* Ru(0001) (clean surface), reaction Ru(EtCp)2 → C14H17Ru* + H* (by C-H scission; Ru(EtCp)2 = bis(ethylcyclopentadienyl)ruthenium) at a full inhibitor layer of 1,3-dimethylimidazol-2-ylidene (bound by IMe → C5H7N2* + ½ H2; 3.8 per nm²), surface cell area 1.57 nm², p = 10 Pa: transition-state theory on rev-vdW-DF2//r²SCAN+rVV10 (remark: not checked against measurements; a higher saddle may lie on the way; with estimated vibrations) Arrhenius activation energy at 250 °C, relative to the adsorbed state 2.68 eV, base-10 logarithm of the unimolecular rate constant from the adsorbed state in s⁻¹ at 250 °C -13.0, lg(k_rev/s⁻¹), T = 250 °C 10.8, log10 of the reaction probability per impingement at T = 250 °C -26.6
* amorphous Ga-Zn-O with Ga:Zn = 1:2, Ga atom (bonded to 4 O; 3.45 Å from the defect) at interstitial H (charge -1; as H on metal; nearest metals Ga at 1.5 Å, Zn at 2.2 Å, Zn at 2.3 Å, Zn at 2.9 Å and Zn at 3.4 Å): DFT-r2SCAN (remark: not checked against measurements; a learned potential made the glass; usually not the lowest form at this charge; without the cell's charged background, about 0.2 eV higher per unit of positive charge; with the core hole its sign may differ) Ga 1s BE shift (initial state only) vs. mean Ga BE of the defect-free film -0.23 eV, change in the atom's initial-state Ga 1s binding energy on introducing the defect 0.03 eV
* reaction Al(CH3CH(CH2)CH3)3* + Co(tmeda)Cl2* → Al(CH3CH(CH2)CH3)3Cl* + Co(tmeda)Cl* on Al/Co-terminated CoAl(110), tmeda: tetramethylethylenediamine: r²SCAN+rVV10//rev-vdW-DF2 (remark: the same calculation in rev-vdW-DF2 missed its lab check; the energy of spin polarization is rev-vdW-DF2's; may be too high, as its change with spin is borrowed; only an estimate, as no saddle converged; the slab's lower magnetic state isn't used; the top lies below the separated reactants or products) energy barrier measured from the isolated adsorbed reactants -0.18 eV
* amorphous SiO2 with 4.1 OH/nm², MoO2Cl2 adsorbed on a full inhibitor layer of butylphosphonic acid (bound by BuPO3H2 + OH* → PC4H10O3* + H2O; 3.4 per nm²), in-plane cell area 1.45 nm²: ωB97M-V//r²SCAN+rVV10 (remark: not checked against measurements; includes a rearrangement of the surface; one patch of a glass that a learned potential made; the slab has a lower form) E_ads of the molecule (negative = bound) -0.94 eV
* the gas-phase ion-pair formation e⁻ + PS → P⁺ + S⁻ + e⁻: B2GP-PLYP-D3(BJ)//ωB97X-D3(BJ) (remark: not checked against measurements) 0 K thermochemical limit for the reaction 12.72 eV
* amorphous oxide with a metal composition of In:Ga:Zn = 1:2:1, O atom (neighbours Ga at 1.86 Å (which has 5 O), Zn at 1.95 Å (4 O), In at 2.08 Å (5 O); 3.62 Å from the defect) at an O vacancy holding one H (charge -1; as H on metal; the missing O was bonded to 1 In, 2 Ga and 1 Zn; nearest metals Zn at 1.8 Å, In at 2.2 Å, Ga at 2.4 Å, Ga at 3.1 Å and Zn at 3.4 Å): DFT-r2SCAN (remark: such values missed their lab check; a learned potential made the glass; it may ionize in a larger cell; metals trap two of the electrons, and in HSE06 such forms are almost never as stable as charge +1) ¹⁷O QCC (C_Q) 4.10 MHz, EFG tensor asymmetry 0.19
* Si_Ga near the interface of an a-SiO2 layer on a-InGaZnO4 (model #2), 4.2 Å from interface 1 on the amorphous InGaZnO4 side: DFT-r2SCAN (remark: one site in one model; shallow levels aren't counted) stable charge state across the a-InGaZnO4 band gap 1 e
* amorphous Ga2O3, O atom (bonded to 3 Ga; 3.19 Å from the defect) at interstitial H (charge +1; as a hydroxyl; nearest metals Ga at 2.4 Å, Ga at 2.5 Å, Ga at 2.6 Å, Ga at 2.7 Å and Ga at 3.2 Å): HSE06 on r²SCAN geometries (remark: such values missed their lab check; a learned potential made the glass) ¹⁷O QCC (C_Q) 6.10 MHz
* one Ne atom on free-standing pristine monolayer 1T-PtSe2, permeation TS: r²SCAN+rVV10 (remark: bonds of the sheet break open) calculated occupied–unoccupied gap at the Brillouin-zone centre (48-atom periodic sheet) 0.65 eV
* gas-phase dissociative ionization e⁻ + Zn(OEt) → Zn⁺ + OEt + 2 e⁻: r²SCAN-D4//ωB97X-D3(BJ) (remark: not checked against measurements; a structure keeps a stray imaginary mode) 0 K thermochemical limit for the reaction 10.65 eV
* gas-phase insertion Pt(MeCp)(CH3)3 + SiH2 → Pt(SiH2CH3)(MeCp)(CH3)2: r²SCAN-D4//ωB97X-D3(BJ) (remark: the same calculation in ωB97M-V missed its lab check on activation energies; a lower saddle may exist) activation enthalpy ΔH‡ at 298 K for the singlet pathway from isolated reactants -29.0 kJ mol⁻¹
* the gas-phase dissociative ionization e⁻ + InCl2(OtBu) → InCl2 + OtBu⁺ (rearranged) + 2 e⁻: ωB97M-V//ωB97X-D3(BJ) (remark: not checked against measurements) 0 K thermochemical limit for the reaction 8.87 eV
* amorphous InGaZnO4 with 6.9 OH per nm², I atom (bonded to Zn of the surface; accepting an H bond from O) of reacted SiH2I2 (split into SiH2 (on O), I (on Zn) and I (on In)), coverage 0.86 per nm²: HSE06 ΔSCF on r²SCAN+rVV10 geometries (remark: not checked against measurements; one small patch, and a learned potential made the glass; the surface is metastable, as it has a lower form; other products may be lower) chemical shift ΔE_b of the iodine 3d5/2 binding energy relative to iodine bonded to silicon in SiH2I2 vapour -2.76 eV
* cubic copper (#225), interstitial-substitutional C-S pair (S on the Cu site), supercell with 108 lattice sites: RPBE on rescaled r²SCAN geometries (remark: not checked against measurements) binding energy E_b in the most energetically favorable arrangement identified (positive values indicate attraction) 0.110 eV
* amorphous oxide with a metal composition of In:Ga:Zn = 5:1:3, Zn atom (bonded to 5 O at 1.98 to 2.30 Å), defect-free, melt-quenched sample 1: HSE06 on r²SCAN geometries (remark: such values missed their lab check; a learned potential made the glass) ⁶⁷Zn quadrupole coupling constant (C_Q) 18.4 MHz
* S substituting for Al at the metastable form of the coincidence interface of Al-terminated θ-CuAl2(001) with Ta-terminated WC-type TaN(0001), one solute atom per 1.08 nm², matched at 3:15 surface cells, rotated by 15°, TaN strained by 0.1% and -3.7%: DFT-r2SCAN (remark: not checked against measurements; an idealized interface, with no sites tried inside the TaN; the clean interface may be only metastable; the fracture surfaces are metastable; the host has moments that may be an artifact; the conductor would break within itself first) E_seg,FS (substitutional site in bulk CuAl2, solute on the CuAl2 fracture surface, negative if favourable) -3.46 eV